Simulation summary

hexagonal ordered MgS₀.₂₅Se₀.₇₅ (112̄0) (P6̄m2), film thickness 8.9 Å; HSE06@PBE; calculated smallest direct gap 3.157 eV